Computed values

V_O containing one H in amorphous In_3Hf_1Zn_2O_x, averaged over sites
functional: HSE06 (relaxed in HSE06)
remark: a learned potential made the glass; not checked against measurements; leaves out levels buried in the valence band, so may be too shallow; some of its traps are shallow in r2SCAN, and may ionise in a larger cell
EKS − E_CBM for the filled defect level, q = -1: -1.27 eV